DFT (r2SCAN) predicts that tetragonal Ca2 Ge3 Ni4 Pt1 (space group P-4m2, tetragonal) has a ħω_p of 4.58 eV, a root-mean-square Fermi velocity of 4.15 ×10⁵ m/s, a ρλ of 10.1 ×10⁻¹⁶ Ω m², a minimum unscreened plasma frequency of 3.22 eV, a largest principal value of ωp of 5.12 eV and a figure of merit ρλ along the optimal transport axis of 8.33 ×10⁻¹⁶ Ω m².